Computed values

| formula | space group | case | theory | result |
|---|---|---|---|---|
| TlCo$_2$Se$_2$ | I4/mmm | (101) facet, 7.3 Å thin film | GGA-PBEsol | DOS within ~0.2 eV of E$_F$ 0.607 states/eV per atom; highest spin moment of any atom 0.000 μ_B |
| Al$_3$Cu$_2$NiZr$_3$ | P-62m | (10-10) facet, 16.9 Å thin film | SevenNet-l3i5 (machine-learned potential) | surface formation energy 1.71 J/m2 |
| Cu$_2$BeSiTe$_4$ | I-42m | substitutional Cd on the Cu site, x_Cd = 12.5% | HSE06 hybrid DFT | computed largest gap near E$_F$ 0.568 eV; computed energy gap between occupied and unoccupied states 0.000 eV |
| AgPt$_3$Mo$_4$ | Cmm2 | neutral interstitial N atom, pure-element reservoirs, 32-atom supercell | r2SCAN meta-GGA | formation energy 0.14 eV |